DFT results

At the r²SCAN level, ZnAuAgTi (F4̄3m, No. 216) shows a mean Bader basin volume (Ti) of 10.4 Å³, a mean Bader basin volume (Ag) of 18.3 Å³, a mean Bader basin volume (Au) of 22.7 Å³ and a mean Bader basin volume (Zn) of 12.9 Å³.
At the r2SCAN+U level, VCoO₄ (Cmcm, No. 63) shows a mean Bader basin volume (Co) of 7.2 Å³, a mean Bader basin volume (V) of 7.6 Å³ and a mean Bader basin volume (O) of 12.3 Å³.
According to r²SCAN, Pd₄Ca₂Ge₃ (Cmce, No. 64) has a mean Bader basin volume (Ca) of 13.2 Å³, a mean Bader basin volume (Pd) of 20.4 Å³ and a mean Bader basin volume (Ge) of 17.9 Å³.
At the r2SCAN+rVV10 level, Y₈SiBi₅ (I4̄, No. 82) shows a mean Bader basin volume (Y) of 18.5 Å³, a mean Bader basin volume (Si) of 36.8 Å³ and a mean Bader basin volume (Bi) of 42.5 Å³.